Simulation summary

We ran r2SCAN with HSE06 band edges on an oxygen interstitial (O(i)) in paratellurite (TeO2) (in the growth environment that most promotes this defect) (remark: further charges may be stable) and found that its formation energy at the VBM for charge state 0 is 2.25 eV and its formation energy at the VBM for charge state -2 is 5.63 eV.